Computed values

Crystal, Space group, System, Theory, Remark, Result
amorphous InGaZnO4 with a surface OH concentration of 6.9 per nm², -, "reaction O-H* + O-Mg(C5H5)* → (O)2Mg* + CpH (later ligand exchange; following O-H* + MgCp2 → O-Mg(C5H5)* + CpH; the grafted Mg is bonded to one O and one OH of the surface), 1.16 nm² cell", r2SCAN+rVV10, not checked against measurements; one patch of a glass that a learned potential made, "ΔEr at the best site identified, products at infinite separation 0.65 eV"
"interfacial Ti in the Mo(110)/Ta-TaN(0001) coincidence interface (Ta-terminated TaN, WC structure type)", -, "one solute atom per 1.05 nm², matched at 15:14 surface cells, rotated by 0.4°, TaN strained by 1.4% and -0.7%", DFT (r2SCAN), "not checked against measurements; an idealized interface, with no sites tried inside the TaN", "E_seg at the most favorable segregation site, relative to a substitutional site in bulk Mo (negative if bound) 0.12 eV"
*CH3C(CH2)(CH3)NH2 → *CH3C(CH)(CH3)NH2 + *H over Mo(110), -, -, RPBE//rev-vdW-DF2, -, "forward barrier Ea,fwd, referenced to the adsorbed reactant 0.59 eV"
isolated slab with 8 metal-atom layers built from bulk ferroelectric Pca21 HfO2 in the (110) orientation, -, "polar axis c, at -3% biaxial strain, bare", LDA on r2SCAN+rVV10 geometries, not checked against measurements; it may have no barrier to the lower form; only metastable, "E_surf (mean of both faces, relative to the equally strained crystal) 2.06 J m-2; energy with respect to strain-free monoclinic bulk (P21/c) 644.4 meV per cation; absolute difference in E_vac between the top and bottom surfaces 0.01 eV"
one ruthenium atom on an unsupported 1H-phase WS2 monolayer with one sulfur vacancy on the upper side, -, "where it lands from above, in a periodic sheet of 80 atoms", r2SCAN+rVV10, -, highest occupied eigenvalue aligned to the electrostatic vacuum potential on the atom's side -5.20 eV; lowest unoccupied eigenvalue aligned to the electrostatic vacuum potential on the atom's side -4.12 eV
baddeleyite (ZrO2), -, "Ca_Zr center, net spin 1 μB at charge -1 and 0 μB at charge -2", DFT (r2SCAN), one charge is never the lowest (negative U); such energies were too low in their lab check, vertical emission energy for radiative electron capture at charge state -1 3.00 eV
a-Ga-Zn-O (cation ratio Ga:Zn = 2:1), -, "random atom, defect-free", r2SCAN ΔSCF, not checked against measurements; a learned potential made the glass, "O 1s core-level binding energy shift relative to the O average in the defect-free film (maximum over 16 sites) 0.54 eV; 1σ of the O 1s CLS (N = 16 sites) 0.40 eV; ΔBE(O 1s) vs. the defect-free film's O mean, avg. of the 8 sites bonded to 2 Ga + 1 Zn -0.14 eV; ΔBE(O 1s) vs. the defect-free film's O mean, avg. of the 3 sites bonded to 1 Ga + 2 Zn -0.46 eV; average Zn 2p binding energy shift of 4 sites with respect to the Zn average in the defect-free film -0.05 eV; XPS binding-energy shift of Zn 2p from the zinc average in the defect-free film (lowest value among 4 sites) -0.14 eV"
O-site Cl in amorphous Ga-Zn mixed oxide ([Ga]:[Zn] = 1:5), -, "at an O site originally bonded to Zn at 1.90 Å, Zn at 1.95 Å, Zn at 1.99 Å, Zn at 2.06 Å, Fermi level at the conduction band minimum, against ½Cl2 and ½O2", HSE06 (relaxed in HSE06), a learned potential made the glass; not checked against measurements; one site in one model, "defect formation energy, q = +1 1.77 eV"
wurtzite AlN, -, W_i center, hybrid DFT (HSE06), the guest may have taken a host atom's site, "nearest-neighbour W–N distance, charge state +5 1.82 Å; nearest-neighbour W–N distance, charge state +4 1.92 Å"
OH on an otherwise clean Pt(111) surface, -, "coverage 0.94 per nm², intact", RPBE, -, "min. d(O–Pt), adsorbate O to surface Pt 2.18 Å"
hexagonal La2O3, -, "V_La-Si_La complex, charge -2", DFT (r2SCAN), "such values missed their lab check, which had only other elements", "initial-state chemical shift of the La 3d binding energy with respect to the defect-free host, averaged over 2 atoms located 3.2 Å from the center of the defect -0.15 eV; La 3d XPS binding energy shift from the pristine host (initial-state approximation, one atom 5.9 Å away from the defect center) -0.51 eV"
MoSi2(001)/Pca2_1-Hf0.5Zr0.5O2(001)/MoSi2(001) junction in short circuit with Si termination of both electrodes, -, "8 cation planes thick, ordered alloy, tetragonal MoSi2 strained to fit the film, abrupt single-domain model, polarization counted from cubic fluorite, polarized from bottom to top, with one O moved from the film's outermost layer into the electrode at the top interface, one per 53 Å², neutral cell, planes counted from the interface that the polarization points away from", r2SCAN+rVV10, not checked against measurements, Bader charge averaged over the cations in cation plane 7 2.66 e; Bader charge averaged over the cations in cation plane 8 2.25 e
amorphous In-Ga-Zn-O (In:Ga:Zn = 1:3:6), -, "O atom (bonded to 1 Ga and 3 Zn; 3.05 Å from the defect) at interstitial H (charge -1; as H on metal; nearest metals Ga at 1.6 Å, In at 2.4 Å, Zn at 2.9 Å, Ga at 2.9 Å and Ga at 3.0 Å)", LAK on r2SCAN geometries, such values missed their lab check; a learned potential made the glass; usually not the lowest form at this charge, oxygen-17 quadrupolar coupling C_Q -2.32 MHz
MIM structure with a monoclinic HfO2(010) dielectric and TiN(001) electrodes, -, O atom (bonded to 3 Hf at 2.06 to 2.25 Å and 1 La at 2.38 Å; bonded to the added La; 4.4 Å into the monoclinic HfO2(010) from the electrode's outer plane) at La on Hf's site (2.8 Å into the monoclinic HfO2(010) from the electrode's outer plane) in a stack, DFT (r2SCAN), "one small model of the interface; the stack has a lower, rebuilt form", ground-state Bader charge of O -1.34 e; electron gain on the core-hole atom in bands within about 1 eV of the Fermi level 0.00
clean Ru(0001), -, "reaction TiCl4 → TiCl3* + Cl* at a full inhibitor layer of acetylacetone (enol) (bound by Hacac → C5H7O2* + ½ H2; 2.5 per nm²), 1.57 nm² cell, gas at 10 Pa", transition-state theory on optB88-vdW//r2SCAN+rVV10, "not checked against measurements; from a constrained structure, not a true saddle; other bonds change too; the inhibitors move aside, over an unknown barrier; the product can fall back, so it assumes a further step that takes 1 s; the top may be a constrained point on the way into the layer; with estimated vibrations", "base-10 logarithm of the per-site net rate in s⁻¹ at 150 °C, assuming no competing reactions -2.2; base-10 logarithm of the per-site net rate in s⁻¹ at 250 °C, assuming no competing reactions -4.2; base-10 logarithm of the per-site net rate in s⁻¹ at 350 °C, assuming no competing reactions -5.6"
"dehydrated amorphous SiO2 with strained, exposed Si sites and 1.4 free OH/nm²", -, "surface Si atom (bonded to 3 O, and to S of the adsorbate; 1.0 Å below the adsorbate-free surface's top heavy atom) beside reacted EtSH (split into C2H5S (on Si) and H (on O)), coverage 0.69 per nm²", PBEsol ΔSCF on r2SCAN+rVV10 geometries, "its lab check passed, but had no case like this; one small patch, and a learned potential made the glass; the surface is metastable, as it has a lower form; other products may be lower", "Si 2p3/2 binding energy (referenced to the vacuum level of the adsorbate-free surface, calibrated to one measured line) 108.23 eV; binding energy offset of the silicon 2p3/2 photoemission peak from the substrate's own peak -0.34 eV"
NH3-assisted hydrolysis of the Si–N bond in the silicon nitride cluster model SiF3-NHSiH3 in aqueous solution, -, "3 further explicit waters, etchant at 1 mol/L, associative path", ωB97M-V/SMD//B3LYP-D4, this method missed its lab check; ωB97M-V's Si-N barriers are far below those from measured etch rates, gas-phase ΔEel part of the activation Gibbs energy at 25 °C 19.6 kJ mol⁻¹; contribution of implicit solvation to the free energy of activation at 25 °C 29.6 kJ mol⁻¹; ZPE part of the Gibbs barrier (25 °C) -13.6 kJ mol⁻¹; ΔH_therm contribution to ΔG‡(25 °C) 0.0 kJ mol⁻¹; −TΔ‡S (25 °C) -1.9 kJ mol⁻¹
gaseous CoCl2(NH2), -, name: amidodichlorocobalt, ωB97M-V//ωB97X-D3(BJ), -, "E(cation, optimized) − E(cation, neutral geometry) -0.26 eV; anion relaxation energy (E_relaxed − E_neutral geometry) -0.28 eV"
alpha-Al2O3, -, "Zr_Al center, charge -1, spin 1, about C3 symmetry, nucleus: Al with 6 O at 1.82 to 2.01 Å, 3.45 Å from the atom with the most spin, mean of 3 alike", r2SCAN on HSE06 geometries, -, ²⁷Al CQ -7.81 MHz; atomic spin population (Voronoi partitioning) 0.004 electrons
reaction Rh(acac)(cod)* → Rh(CH3C(O)CHC(CH2)O)(cod)* + H* on Rh(111), -, "acac: acetylacetonate, cod: 1,5-cyclooctadiene", harmonic transition-state theory on RPBE//rev-vdW-DF2, -, "log10 of the reverse rate coefficient in s⁻¹ per surface site at 300 °C, for unit coverages of the reacting species 6.8; log10 of the reactive sticking probability at 300 °C -15.3"
COS on an otherwise clean W(110) surface, -, "coverage 0.88 per nm², intact", r2SCAN+rVV10, "at best metastable, as a reacted form is lower in r2SCAN+rVV10", "sum of the net atomic Bader charges over the adsorbate -1.60 e; adsorbate-induced work-function shift, Δφ 0.01 eV"
Os, P6_3/mmc, "freestanding 0.41-nm-thick (11-20)-oriented thin film, 3 atomic layers", PBEsol on rescaled r2SCAN geometries, functionals differ widely on its moments, density of states at the Fermi level 1.37 states/(eV atom)
t-phase (P42/nmc) HfO2 with Al and Y dopants on 6.25% and 6.25% of the cation sites and compensating vacancies on 3.12% of the O sublattice, -, "stress-free, one quasi-random Hf28Al2Y2O62 cell", DFT (PBEsol), "not checked against measurements; the tetragonal cell is distorted, and is tetragonal only on average", shortest edge length of the pseudo-cubic unit cell 5.075 Å; bpc (apc ≤ bpc ≤ cpc) 5.080 Å; maximum pseudocubic lattice parameter 5.128 Å
β-Si3N4, -, "Si_N-Al_Si complex, charge +4, Cs symmetry, local vibrational mode: the 3rd highest of 3, mostly of atoms other than the defect's Al, in a phonon gap", PBEsol at r2SCAN's lattice, "its lab check passed, but had no case like this; may lie within the host's longitudinal optical band", mode frequency (harmonic) 770 cm-1